Computed values

1. Mg₆RhAg(100) surface (I4/mmm), d_slab = 11.4 Å: r2SCAN meta-GGA theoretical band gap 0.00 eV
2. Zr₂Ti₂Se₅Te₃ (P1), neutral vacant Ti site, 36-atom simulation cell: rVV10 density of states within about 0.4 eV of the Fermi level 0.371 states/eV per atom
3. Pt2CuZn (R-3m), (11-20) surface, 4.1 Å film: HSE06 hybrid DFT density of states within about 0.2 eV of the Fermi level 0.493 states/eV per atom
4. PdAuIn₂(110) surface (Fm3̄m), d_slab = 4.7 Å: r2SCAN meta-GGA surface energy 0.61 J/m2
5. KHS (Pmc2₁): DFT (PBEsol) lattice constant a 8.451 Å, lattice constant b 4.666 Å, lattice constant c 9.320 Å, density 1.304 g/cm³, mean distance to the nearest neighbour 1.954 Å, mean distance from K to its 8 nearest neighbours 3.322 Å; vs experiment: KHS (rhombohedral, R-3m): density = 1.69 g/cm³ (directly measured, not from X-rays)
6. Zr3AlN2 (P63/mmc), Sn substituting for Zr (6-fold site), 1 in 24: r2SCAN meta-GGA (remark: doubtful: the cell's symmetry or starting geometry may have kept it from a lower structure) density of states within about 0.4 eV of the Fermi level 0.434 states/eV per atom
7. Heusler MnCo₂Si (Fm3̄m), Nb on the Si site, 1 out of 8: PET-OMat-S (machine-learned potential) substitution energy 1.99 eV
8. Zr₃N₂(010) surface (Immm), d_slab = 9.0 Å: DFT (PBEsol) surface energy 1.75 J/m2
9. InGa₃Al₂Te₆ (Cm): r²SCAN+D3(BJ) energy of formation -0.43 eV/atom
10. V₄PS₈ (F4̄3m), neutral vanadium-on-S antisite (4-fold site), 26-atom simulation cell: r2SCAN meta-GGA (remark: doubtful) density of states within about 0.4 eV of the Fermi level 0.409 states/eV per atom, spin polarisation near the Fermi level -6.09 %, net spin moment of the cell 4.588 μB, largest spin moment on one atom 1.311 μB
11. Ca₃V₂O₈ (C2/m), Te on the vanadium site, 1 out of 8: HSE06 hybrid DFT lattice constant a 9.886 Å, lattice constant b 5.583 Å, lattice constant c 6.874 Å, mean distance from the doped site to its 4 nearest neighbours 1.901 Å, change in volume per atom 0.226 %
12. SrCa5Zn6 (C2/m): DFT (PBEsol) density of states within about 0.4 eV of the Fermi level 0.655 states/eV per atom
13. Sc₆As₅Se (C2/m), neutral native Sc interstitial, 36-site supercell, all Δμ = 0 relative to the elemental phases: DFT (PBEsol) defect formation energy 4.08 eV
14. FeAg₃F₇ (Cm): PBEsol+DMFT largest lasting moment of a d shell in the paramagnet 4.813 μB, largest instantaneous moment of a d shell 4.831 μB
15. MgAlGaO₄ (Cm): HSE06 hybrid DFT theoretical band gap 5.11 eV
16. B2 PtAl (Pm-3m): sX-LDA density of states within about 0.4 eV of the Fermi level 0.248 states/eV per atom
17. La₂Ni₃PtSi₂Ge₂ (I2₁2₁2₁): SevenNet-0 (machine-learned potential) volume 17.3 Å³/atom
18. β1-K₂ThF₆, O on the F site (10-fold site), 8.33% O-doped: B1WC theoretical gap between filled and empty levels 3.318 eV, net spin moment of the cell 1 μB, largest spin moment on one atom 0.735 μB
19. SnSi₂Ge₃(100) surface (C2/m), H-capped slab of thickness 17.2 Å: DFT (PBEsol) surface energy relative to the bulk and H2 molecules 0.469 J/m²
20. InAlB2N4 (Pmm2), neutral Al vacancy, 32-atom cell: HSE06 hybrid DFT theoretical gap between filled and empty levels 1.376 eV, net spin moment of the cell 1 μB, largest spin moment on one atom 0.358 μB
21. HfP₂O₆F₂ (P3̄m1), 2D form, 3-layer stack: r²SCAN+D3(BJ) ionization energy 8.32 eV
22. AcFBrI (R3m), 2D form, 1-layer-thick film: rVV10 energy of formation -2.88 eV/atom
23. Mg₂NbIn (P4/mmm), Cd on the In site, 1 out of 8: rev-vdW-DF2 density of states within about 0.4 eV of the Fermi level 0.389 states/eV per atom
24. Sc₃MnNi₂(110) surface (P4/mmm), d_slab = 6.6 Å: DFT (PBEsol) surface energy 1.55 J/m2